DFT results

[r²SCAN] Br5 Hf1 I1 Rb2 [I4mm, #107], [110], [001] shear strain component = +1.5%: energy difference ΔE with respect to the unstrained lattice = 0.208 meV/atom, shear component of the stress tensor = 0.123 GPa
[PET-OMat-S (machine-learned potential)] InGa3P4 [P3m1], -1.2% biaxial strain in the (10-10) plane: energy difference ΔE with respect to the unstrained lattice = 3.012 meV/atom, half-trace of the in-plane stress tensor (compression negative) = -1.843 GPa